DFT results

orthorhombic Na2MgMnF6 (Pna21) was studied in r2SCAN+U, where its highest magnetic moment on any atom equals 4.24 μ_B, its saturation magnetization equals 0.00 T and its magnetic energy difference ΔE = E_other − E_FM (lowest-energy other order) equals -9 meV per magnetic atom.
Within r2SCAN+U, tetragonal ZnNi2O4 (I41/a) is found to have a highest magnetic moment on any atom of 1.00 μ_B, a saturation magnetization of 0.34 T and a magnetic energy difference ΔE = E_other − E_FM (lowest-energy other order) of 8 meV per magnetic atom.